DFT results

r2SCAN+rVV10 run on α-cristobalite SiO2(101) with 4.9 Q3 silanols (single Si-OH) per nm², reaction O-Hf(OMe)3* + H2O + H2O → O-Hf(OH)(OMe)2* + MeOH + H2O (co-reactant's ligand exchange; following O-H* + Hf(OMe)4 → O-Hf(OMe)3* + MeOH; the grafted Hf is bonded to one O and one OH of the surface), A = 1.63 nm² per surface cell finished: Hf-O internuclear distance across the new bond in the optimized product structure = 2.04 Å